Calculated properties

Formula	System	Functional	Remark	Result
SiClI* → SiCl* + I* on Co/Si-terminated CoSi₂(110)	-	rev-vdW-DF2	this method missed its lab check	intrinsic activation energy of the surface step, from the adsorbed reactant 0.20 eV
reaction Ru(CH2CHCH2)2(cod)* → Ru(cyclo[CCH2CH2CHCHCH2CH2CH])(CH2CHCH2)2* + H* on Ru(0001) precovered with 7.5 NH per nm²	1.59 nm² cell, cod: 1,5-cyclooctadiene	rev-vdW-DF2	this method missed its lab check on clean surfaces' barriers; the layer has a lower arrangement that the search missed	intrinsic activation energy of the surface step, from the adsorbed reactant 1.28 eV; transition-state energy relative to the gas-phase reactant 0.47 eV